First-principles data

* c-silicon, Al-C pair (Al_Si–C_i), charge 0, C2v symmetry, local vibrational mode: the highest of 3: RPBE at r2SCAN's lattice harmonic mode frequency ω (64-site supercell, Brillouin zone sampled at one point) 963 1/cm
* AlHCl2 adsorbed on Cu(111): detailed balance with unit sticking on optB88-vdW//rev-vdW-DF2 (remark: the same calculation in rev-vdW-DF2 missed its lab check on binding energies) log10 of the thermal desorption rate constant k_des in s⁻¹ at 200 °C 2.0, log10 of the thermal desorption rate constant k_des in s⁻¹ at 300 °C 4.4, log10 of the thermal desorption rate constant k_des in s⁻¹ at 400 °C 6.1
* polar orthorhombic (Pca21) Hf0.5Zr0.5O2 with Ni on 6.25% of the cation sites and compensating vacancies on 3.12% of the O sites, stress-free, one quasi-random Hf15Zr15Ni2O62 cell, uniform polarization reversal with the polar and spacer layers swapping roles: DFT (LDA) (remark: not checked against measurements) polarization switching barrier 51.1 meV per formula unit, energy of the switched state relative to the initial state, with the dopant sites unchanged 41.3 meV per formula unit, half the switched polarization along c 46.7 μC/cm2
* Mg/Ta co-substituted wurtzite AlN with cation-site fractions of 16.7% Mg and 8.33% Ta, (0001) film at +1% biaxial strain, one quasi-random Al36Mg8Ta4N48 cell: r2SCAN+rVV10 volume per cation 22.25 Å^3, ratio of lattice constants c/a 1.551, average internal parameter u 0.3883, in-plane film stress, averaged over the two in-plane directions (tensile > 0) 3.7 GPa
* PrScO3 with the perovskite structure, stress-free, space group Pnma: r2SCAN+rVV10 (remark: not checked against measurements) mean bond distance around Pr 2.489 Å, shortest bond distance involving praseodymium 2.361 Å, ECN of Pr 6.6, maximum displacement of praseodymium atoms from their ideal sites 0.32 Å, mean bond distance around Sc 2.098 Å, shortest bond distance involving scandium 2.089 Å
* amorphous Zn2SiO4, reaction Si-O + H2O → Si-OH + H-O of one molecule with one Si-O bond, at one 1.62 Å bond picked as typical, with the attacked Si bonded to 4 O, and the leaving O to 1 Si and 2 Zn at angles of 120° and 141° to the bond: r2SCAN on r2SCAN+rVV10 geometries (remark: the same calculation in r2SCAN+rVV10 missed its lab check on reaction energies; a learned potential made the glass; other bonds change too; the search is unsure in glasses with a metal; the attacked bond doesn't fully break) reaction energy relative to the gas-phase molecule and the pristine glass (negative = exothermic) 0.54 eV
* m-hafnium dioxide, Zr-vacancy pair (Zr_Hf–V_O), on the O site with 4 Hf neighbours at a mean 2.20 Å, net spin 1 μB at charge -1 and 0 μB at charge -2: DD-r2SCAN (remark: the spin is unsure; such values missed their lab check) Franck–Condon relaxation energy in charge state -1 after a vertical transition from charge state -2 0.73 eV, Huang–Rhys factor on the q = -1 potential energy surface, starting from the q = -2 structure 18, ħω_eff, charge state q = -1, along the -1/-2 configuration coordinate 30 meV, Franck–Condon relaxation energy in charge state -2 after a vertical transition from charge state -1 0.64 eV, Huang–Rhys factor on the q = -2 potential energy surface, starting from the q = -1 structure 16, ħω_eff, charge state q = -2, along the -1/-2 configuration coordinate 29 meV
* rearranged amorphous SiO2 surface with free OH at an adsorbed HCl coverage of 0.7 nm⁻², 1.45 nm² cell: r2SCAN+rVV10 (remark: a rebuilt layer, which a real surface needn't reach; from a provisional projection; one patch of a glass that a learned potential made) initial mean ICOHP of intact O–Si backbonds, surface O later bonded to 1 added H -8.16 eV, ⟨ICOHP⟩ of intact O–Si backbonds, after modification, surface O with 1 added H -8.86 eV
* reaction IrF2(OH)(g) → IrF(OH)(g) + F(g): r2SCAN-D4//ωB97X-D3(BJ) (remark: not checked against measurements) bond cleavage energy at 0 K 3.68 eV
* beta-silicon nitride, O at an interstitial site, neutral, 1e20 defects/cm³, 300 K, relaxation-time approximation: PBEsol (partly with r2SCAN force constants) + T-matrix and Boltzmann transport (remark: the same calculation in r2SCAN missed its lab check; this method makes the pure crystal's conductivity far too high) vibrational frequency below which modes carry 50% of the phonon heat flux 3.7 THz, phonon mean-free-path threshold below which 50% of heat conduction occurs 280 nm
* fcc-Cu(111)/bcc-Mo(110) (7 ML)/fcc-Cu(111) junction, listed from the bottom up, matched at 10:8:10 surface cells, strained by up to 1.1%, each crystal's close-packed rows turned from the last one's by 6° then 6°, the two leads aligned: r2SCAN + Landauer transport (remark: this method missed its lab check on sharp joins of pure metals; an idealized interface) area-specific resistance 2.03 fΩ m², mean electron reflection probability 69.3 %, conductance per area from the Landauer formula 0.3409 ×10¹⁵ S/m²
* bare W(110), surface W atom (bonded to H and 10 W, and to C of the adsorbate; level with the adsorbate-free surface's top heavy atom; one of 3 alike) beside reacted Pt(MeCp)Me3 (split into C8H13Pt (on W) and CH3 (on W)), coverage 0.88 per nm²: r2SCAN on r2SCAN+rVV10 geometries (remark: other products may be lower) net Bader charge of the tungsten atom in the ground state 0.13 e, q_Bader(W) with the core hole (hole charge included) -0.45 e, full span of initial-state W 4f7/2 XPS shifts within the set of like atoms (highest − lowest) 0.10 eV
* copper impurity at the CSL Σ3 (112)[1-10] symmetric tilt boundary in face-centred cubic iridium, substituting for Ir 0.5 Å from the boundary plane, one solute atom per 0.72 nm²: DFT-r2SCAN (remark: this method missed its lab check) segregation energy relative to a substitutional site in bulk Ir (negative = favorable segregation) -0.05 eV
* Nb(CH3)3Cl2* + SiCl3* → Nb(CH3)3Cl* + SiCl4* step on the (10-12) surface of NbSi2 with Si termination: optB88-vdW//rev-vdW-DF2 (remark: the same calculation in rev-vdW-DF2 missed its lab check; the surface itself rearranges; only an estimate, as no saddle converged) activation energy Ea (reference: reactants adsorbed separately) 1.42 eV
* low-density a-InGaZnO4 (ρ = 4.75 g/cm³), Ga atom (with a share of the trapped electrons; neighbours O at 1.80 and 1.93 Å; nearest metal In at 2.66 Å; 1.65 Å from the defect) at an O vacancy holding one H (charge -1; as H on metal; the missing O was bonded to 1 In and 2 Ga; nearest metals Ga at 1.6 Å, Ga at 1.8 Å, In at 2.3 Å, Zn at 3.2 Å and Zn at 3.2 Å): HSE06 on r2SCAN geometries (remark: such values missed their lab check; a learned potential made the glass; metals trap two of the electrons, and in HSE06 such forms are almost never as stable as charge +1) quadrupole interaction constant C_Q of the ⁷¹Ga nucleus 53.2 MHz, EFG asymmetry parameter η 0.71
* gaseous GaMe2I⁻, doublet, anion of: iododimethylgallium: ωB97X-D3(BJ) Ga(center)–C(ligand) distance 2.023 Å, r(Ga-I) 2.684 Å, ∠C–Ga–C 113 °, C–Ga–I angle 104 °
* zinc blende boron phosphide [F-43m], La-for-B substitution, neutral, La relaxed off the site, 1e20 defects/cm³: r2SCAN + T-matrix and Boltzmann transport (remark: this method missed its lab check; rough, as an atom is too loosely held to be harmonic) lattice thermal conductivity reduction at 300 K 81 %, increase in thermal resistivity at 300 K 8.8 m K/kW
* rhombohedral molybdenum(IV) sulfide, Cr at an interstitial site: DD-RSH-CAM (remark: a lower state may be missing; this method missed its lab check) upper limit of the stable charge-state range 2 e, lowest thermodynamically stable charge state 0.00 e
* bare WC(0001), ending in W, etch step HF(g) → F (on 1 W) + H (on 3 W) (HF breaking its H-F bond), 0.88 nm² cell: r2SCAN+rVV10 (remark: not checked against measurements) adsorption energy before reaction (negative if bound) -0.44 eV, energy of the product relative to the separated reactants -1.96 eV
* amorphous Ta2O5 with 4.7 OH/nm², MoCl5 adsorbed on a full inhibitor layer of butylphosphonic acid (bound by BuPO3H2 + OH* → PC4H10O3* + H2O; 4.7 per nm²), 1.27 nm² cell, gas at 10 Pa: transition-state theory on HSE06-D3(BJ)//r2SCAN+rVV10 (remark: not checked against measurements; one patch of a glass that a learned potential made; the slab has a lower form; with estimated vibrations) base-10 logarithm of the equilibrium fractional coverage of the intact adsorbate at 400 °C, without reactions -8.2
* (OH)_Se in free-standing monolayer 2H-MoSe2: r2SCAN+rVV10 (remark: such values missed their lab check) charge-state transition level (+/0) referenced to the VBM 1.10 eV, charge-state transition level (+/0) under the CBM 0.47 eV, ε(+1/0) vs. vacuum -4.48 eV
* the reaction Co(C2H4)* → Co* + C2H4* on Co(0001): rev-vdW-DF2 (remark: this method missed its lab check; the saddle has no imaginary mode on a rigid slab) forward activation barrier from the adsorbed reactant 0.26 eV
* wurtzite BeO [P63mc], interstitial F: DFT-r2SCAN (remark: the guest may have taken a host atom's site; this charge state isn't settled) F–Be nearest-neighbour bond length for charge +2 1.68 Å
* 4H-silicon carbide [P63mc], B-vacancy pair (B_Si–V_Si), on the hexagonal site of Si and the hexagonal site of Si, net spin 1 μB at charge 0 and 0 μB at charge -1: HISS + one-dimensional multiphonon theory with HSE06 coupling (remark: the same atoms are lower as another defect; may be a broken-symmetry spin state; the spin is unsure; from an extrapolated curve; other routes probably dominate; near or past the s-wave limit, so it only shows fast capture; such values missed their lab check badly, and real capture can be far faster) hole capture cross section by direct multiphonon emission at 300 K for the defect in charge state -1 2.9e-15 cm²
* missing O atom near the interface of amorphous Al2O3 with amorphous SiO2, 2.1 Å into the amorphous Al2O3 from interface 2, at a site bonded to 3 Al: HISS (remark: one site in one model; a metastable level in HSE06; includes a wider rearrangement of the stack; the same calculation in HSE06 missed its lab check) (+1/0) charge transition level above the VBM of amorphous Al2O3 3.34 eV
* gas-phase reaction Hf(MeCp)2(CH3)2 + SiH3OH → Hf(OSiH3)(MeCp)2(CH3) + CH4, second reactant: a molecular model of a lone silanol, in its smallest model; surface modeled: silica: ωB97X-D3(BJ) second reactant's reacting H–O bond length 0.96 Å, Mayer bond order of the second reactant's reacting hydrogen–oxygen bond 0.94
* clean ruthenium (0001) surface, reaction Ru(EtCp)(NC4H4) → C11H12NRu* + H* (by C-H scission; Ru(EtCp)(NC4H4) = (ethylcyclopentadienyl)(pyrrolyl)ruthenium) at a full inhibitor layer of acetic acid (bound by AcOH → C2H3O2* + ½ H2; 7.6 per nm²), less one molecule per cell,, 1.57 nm² cell: rev-vdW-DF2//r2SCAN+rVV10 (remark: not checked against measurements) final-state energy with products adsorbed, relative to reactants at infinite separation 0.90 eV
* gaseous GaF2Cl, name: chlorodifluorogallium: r2SCAN-D4//ωB97X-D3(BJ) (remark: this method's mean absolute error is over its lab check's limit) IE_v 12.55 eV
* CHC(a) → C2(a) + H(a) on CoSi2(110)-Co/Si: rev-vdW-DF2 d(C–H) at the transition state for the bond being cleaved 1.61 Å, ν_imag of the transition state (magnitude, slab frozen) 847 1/cm, net Bader charge of the adsorbate at the transition state -1.58 e, ZPE correction to Ea,fwd -0.15 eV
* Ru-substituting P at the [001] symmetric tilt Σ5 (310) grain boundary in CsCl-type RuAl, one solute atom per 0.84 nm²: DFT-r2SCAN (remark: not checked against measurements) ΔE_seg for the lowest-energy segregation site, bulk RuAl substitutional reference (negative = attractive) -2.39 eV
* excess Al atom in non-crystalline SiO2, charge +3, Fermi level at mid-gap, mean over cells' lowest sites: r2SCAN+rVV10 on r2SCAN geometries (remark: not checked against measurements; a learned potential made the glass) formation energy with μ_Al = E(bulk Al) 3.51 eV, E_sol (ref. free Al atom) -0.22 eV
* InCp adsorbed on fluorinated bixbyite In2O3(111), with 10.1 F per nm², coverage 0.56 per nm², intact: RPBE-D3//r2SCAN+rVV10 (remark: not checked against measurements; one of several forms of this termination; a bond of the surface opens) ΔE_ads (negative means binding) -1.12 eV